First-principles data

We ran PET-MAD-S 1.6 (machine-learned potential) on a (11$\bar{2}$0) slab of ordered In$_{0.6}$Al$_{0.4}$P$_{0.2}$Sb$_{0.8}$ (#160) (slab thickness = 8.8 Å) and found that its surface formation energy is 0.52 J m⁻².
When a (111) slab of Pt$_3$In$_8$Ga (#221) (slab thickness = 3.7 Å) is calculated with rev-vdW-DF2 (remark: doubtful: it includes the strain energy of another functional's geometry), the surface formation energy is 0.76 J m⁻².
When the (100) surface of SrMgGaGe2 (I-4m2) (8.6 Å film) is calculated with PBEsol, the surface formation energy is 0.84 J m⁻².
When a (001) slab of TlTaSe$_3$ (#62) (slab thickness = 14.7 Å) is calculated with r2SCAN+D3(BJ)-ATM, the surface formation energy is 0.25 J m⁻².
We ran r2SCAN on a (110) slab of W$_5$Mo (#12) (slab thickness = 12.0 Å) and found that its surface formation energy is 3.98 J m⁻².
We ran SevenNet-l3i5 (machine-learned potential) on the (11-20) surface of Eu (P63/mmc) (11.4 Å film) and found that its surface formation energy is 0.23 J m⁻².
We ran HISS on a (110) slab of KLiZnO$_2$ (#12) (slab thickness = 9.4 Å) (remark: doubtful: it includes the strain energy of another functional's geometry) and found that its surface formation energy is 0.99 J m⁻².
When a (010) slab of Na$_6$CdGe$_2$ (#12) (slab thickness = 7.8 Å) is calculated with HSE06 (remark: doubtful: it includes the strain energy of another functional's geometry), the surface formation energy is 0.46 J m⁻².
When a (001) slab of Sc$_2$Ti$_2$Sn$_2$N (#139) (slab thickness = 7.4 Å) is calculated with WC, the surface formation energy is 0.83 J m⁻².
When a (100) slab of BaAu$_2$AgGa (#119) (slab thickness = 8.9 Å) is calculated with r2SCAN+SOC (remark: doubtful: it includes the strain energy of another functional's geometry), the surface formation energy is 0.76 J m⁻².
When a (100) slab of Pt$_5$Sn (#12) (slab thickness = 8.3 Å) is calculated with r2SCAN, the surface formation energy is 1.81 J m⁻².
We ran HSE06 on the (010) surface of BiInSe3 (Pnma) (4.1 Å film) and found that its surface formation energy is 0.14 J m⁻².
When a (100) slab of CuCd$_2$InS$_4$ (#121) (slab thickness = 14.1 Å) is calculated with r2SCAN, the surface formation energy is 1.01 J m⁻².
We ran r2SCAN+SOC on a (110) slab of Ta$_4$WC$_5$ (#139) (slab thickness = 8.8 Å) (remark: doubtful: it includes the strain energy of another functional's geometry) and found that its surface formation energy is 1.53 J m⁻².
We ran rMS-RPBEl on a (0001) slab of IrAl$_3$ (#194) (slab thickness = 11.6 Å) and found that its surface formation energy is 1.58 J m⁻².
When a (010) slab of Ta$_5$W (#65) (slab thickness = 13.8 Å) is calculated with PET-OMat-S (machine-learned potential), the surface formation energy is 2.27 J m⁻².
We ran PBEsol on a (110) slab of Hf$_2$ZrC$_3$ (#139) (slab thickness = 9.3 Å) and found that its surface formation energy is 1.94 J m⁻².
When the (100) surface of TiCu3 (Pmmn) (4.3 Å film) is calculated with EAM (force field), the surface formation energy is 1.54 J m⁻².
We ran PET-MAD-S 1.6+D3(BJ) (machine-learned potential) on a (10$\bar{1}$0) slab of FrSnAs (#186) (slab thickness = 14.6 Å) and found that its surface formation energy is 0.47 J m⁻².
We ran r2SCAN on a (100) slab of CaMgPt$_2$Al (#119) (slab thickness = 6.1 Å) and found that its surface formation energy is 1.14 J m⁻².
When a (100) slab of Sr$_2$IrNiO$_6$ (#87) (slab thickness = 5.5 Å) is calculated with LDA (remark: doubtful: it includes the strain energy of another functional's geometry), the surface formation energy is 1.35 J m⁻².
We ran r2SCAN on a (11$\bar{2}$0) slab of Pt$_3$Cu$_4$ (#160) (slab thickness = 6.7 Å) and found that its surface formation energy is 2.00 J m⁻².
When a (100) slab of AgZn$_2$GaO$_4$ (#121) (slab thickness = 7.2 Å) is calculated with HISS (remark: doubtful: it includes the strain energy of another functional's geometry), the surface formation energy is 1.31 J m⁻².
We ran r2SCAN on a (010) slab of Bi$_2$InS$_4$Cl (#12) (slab thickness = 7.8 Å) and found that its surface formation energy is 0.32 J m⁻².